First-principles data

PBEsol ΔSCF on r²SCAN+rVV10 geometries run on hydroxylated (-111) surface of monoclinic HfO2 with 2.3 terminal and 2.3 bridging OH groups per nm², Zr atom (in C4H12N2Zr; bonded to 2 N, and to 4 O of the surface) of the adsorbed product of the step O-H* + O-Zr(NMe2)3* → (O)2Zr(NMe2)2* + HNMe2 (earlier: Zr(NMe2)4 binds at O-H and loses NMe2 as HNMe2), adsorbed at a surface density of 0.76 × 10¹⁴ per cm² (remark: its lab check passed, but had no case like this; its calibration, in a metal, may not carry over; the product may have lower forms; less sure for a transition metal in a compound) finished: core-level Zr 3d5/2 binding energy (from the vacuum level of the adsorbate-free surface, calibrated to one measured line) = 185.27 eV
r²SCAN on HSE06 geometries run on gallium phosphide, zinc substitutional on gallium adjacent to a magnesium substitutional on gallium, charge -1, spin 1/2, about Cs symmetry, nucleus: P with 3 Ga at 2.34 to 2.36 Å and 1 Zn at 2.40 Å, 3.68 Å from the atom with the most spin (remark: probably depends on the cell's size; the isotropic part lacks core polarization) finished: isotropic ³¹P hyperfine coupling a = 96.2 MHz, axial ³¹P hyperfine coupling b (A∥ = a + 2b) = 46.2 MHz
transition-state theory on HSE06-D3(BJ)//r²SCAN+rVV10 with a CCSD(T) cluster correction run on α-cristobalite SiO2(101) with a single-silanol surface concentration of 4.9 × 10¹⁴ cm⁻², reaction O-AlEt2* + N2H4 → O-AlEt(NHNH2)* + C2H6 (co-reactant's ligand exchange; following O-H* + AlEt3 → O-AlEt2* + C2H6; the grafted Al is bonded to one O and one OH of the surface), cell area 1.63 nm² (remark: r2SCAN+rVV10 missed its lab check on barriers) finished: log10 of the rate constant of crossing the barrier in s⁻¹ (from the adsorbed state, 100 °C) = 0.0, log10 of the rate constant of crossing the barrier in s⁻¹ (from the adsorbed state, 200 °C) = 2.6, log10 of the rate constant of crossing the barrier in s⁻¹ (from the adsorbed state, 300 °C) = 4.3, log10 of the rate constant of crossing the barrier in s⁻¹ (from the adsorbed state, 400 °C) = 5.5
HISS run on aluminum nitride, sodium substitutional on aluminum, total magnetization (μB): 2 for q = 0, 1 for q = -1, metastable minimum for q = -1 (remark: such values missed their lab check) finished: vertical emission energy if radiative (electron capture at charge 0) = 3.86 eV, vertical photoionization energy (electron release from charge -1) = 5.63 eV, vertical emission energy if radiative (hole capture at charge -1) = 0.99 eV, vertical photoionization energy (hole release from charge 0) = 2.76 eV
HSE06 (relaxed in HSE06) run on self-trapped holes (a peroxide at charge +2) in amorphous In-Ga oxide (In:Ga = 1:5), average of sites at the valence band top, EF set to the conduction band minimum, perfect film as the energy zero (remark: a learned potential made the glass; not checked against measurements, and a related check on crystals missed) finished: formation energy (charge +2) = 4.28 eV, formation energy (charge +1) = 2.36 eV
rev-vdW-DF2//r²SCAN+rVV10 run on β-phase Si3N4(0001) at coverages of 6.0 OH nm⁻² and 6.0 NH nm⁻², reaction O-H* + WF6 → O-WF5* + HF (first ligand exchange), cell area 1.50 nm² (remark: not checked against measurements; includes a rearrangement of the surface; other bonds change too) finished: adsorption energy before reaction (negative if bound) = -0.39 eV
RPBE-D3(0) on r²SCAN+rVV10 geometries run on single chlorine atom on a suspended single-layer 1H-WSe2 membrane with one selenium atom missing from its upper side, activated complex for permeation (remark: bonds of the sheet break open) finished: net spin moment = 1 μB
r²SCAN on HSE06 geometries run on beta-silicon carbide, zinc substitutional on silicon, 3C polytype, charge +1, spin 3/2, about Td symmetry, nucleus: C with 4 Si at 1.88 to 1.89 Å, 6.02 Å from the atom with the most spin, mean of 12 alike finished: net spin on the atom (in its Voronoi cell) = 0.013 electrons
HSE06 on r²SCAN geometries run on amorphous In-Ga-Zn-O (In:Ga:Zn = 1:4:1), O atom (bonded to 3 In and 1 Ga; 2.94 Å from the defect) at interstitial H (charge -1; as a hydroxyl; nearest metals Ga at 2.5 Å, Zn at 2.7 Å, In at 2.7 Å, Ga at 3.0 Å and In at 3.0 Å) (remark: such values missed their lab check; a learned potential made the glass; it may ionize in a larger cell; metals trap two of the electrons, and in HSE06 such forms are almost never as stable as charge +1; includes a lasting rearrangement of the glass) finished: quadrupole coupling C_Q of ¹⁷O = -2.43 MHz
hybrid DFT (HSE06) run on zinc-blende SiGe, yttrium substitutional on silicon, an ordered alloy, charge 0, spin 1/2, about Cs symmetry, nucleus: Si with 4 Ge at 2.38 to 2.41 Å, 5.28 Å from the atom with the most spin, mean of 2 alike (remark: sensitive to the k-mesh; the isotropic part lacks core polarization) finished: isotropic ²⁹Si hyperfine coupling a = -4.90 MHz, axial ²⁹Si hyperfine coupling b (A∥ = a + 2b) = -0.52 MHz
r²SCAN on HSE06 geometries run on tetragonal strontium titanate [I4/mcm], technetium substitutional on titanium, charge 0, spin 3/2, about C1 symmetry, nucleus: O with 2 Ti at 1.88 to 2.04 Å and 2 Sr at 2.66 to 2.70 Å, 4.4 Å from the atom with the most spin (remark: some of the distortion may be the host's own; in a test radical the isotropic part was over 25% off the all-electron value) finished: isotropic ¹⁷O hyperfine coupling a = -0.33 MHz, axial ¹⁷O hyperfine coupling b (A∥ = a + 2b) = -0.43 MHz
transition-state theory on PBEsol with r²SCAN+rVV10's prefactor run on single Ta adatom at a densely packed step edge of Pt(100) (remark: the same calculation in r2SCAN+rVV10 missed its lab check on barriers; the adatom is metastable, as it's lower once it enters or rearranges the surface) finished: rate per path of hopping on the terrace (25 °C) = 5.2e-23 s⁻¹, rate per path of hopping on the terrace (100 °C) = 5e-16 s⁻¹, rate per path of hopping on the terrace (250 °C) = 4.5e-08 s⁻¹, rate per path of hopping on the terrace (400 °C) = 0.0011 s⁻¹